{"compound": "C6I6", "space_group": "P21/c", "system": "-2.25% biaxial strain in the (001) plane", "method": "r²SCAN+D3(BJ)-ATM", "hole conductivity effective mass (directional harmonic mean) [m_e]": 1.136, "E(ε) − E(0) [meV per atom]": 2.368, "average of the two in-plane principal stresses (tension taken as positive) [GPa]": -0.720}
{"compound": "C3H7PO2", "space_group": "P-1, #2", "system": "at a pressure of 1 GPa", "method": "AK13", "remark": "doubtful", "hole conductivity effective mass (directional harmonic mean) [m_e]": 4.436}
{"compound": "C8H9FN2O3", "space_group": "P-1, #2", "method": "r²SCAN+D3(BJ)", "remark": "doubtful", "hole conductivity effective mass (directional harmonic mean) [m_e]": 2.820}
{"compound": "Ag1 Cs1 Rb1 Sb1", "space_group": "P21/m, #11", "method": "DFT-PBEsol", "hole conductivity effective mass (directional harmonic mean) [m_e]": 1.595}